compound; system; theory; remark; ¹⁷O C_Q [MHz]
a-InGaZnO4 (low density, 5.53 g/cc); "O atom (bonded to 2 In and 3 Zn; 3.54 Å from the defect) at an O vacancy holding one H (charge -1; as H on metal; the missing O was bonded to 1 In, 1 Ga and 1 Zn; nearest metals Ga at 1.8 Å, Zn at 1.9 Å, In at 2.6 Å, Ga at 2.8 Å and Ga at 3.4 Å)"; HSE06 on r²SCAN geometries; "such values missed their lab check; a learned potential made the glass; metals trap two of the electrons, and in HSE06 such forms are almost never as stable as charge +1"; -1.48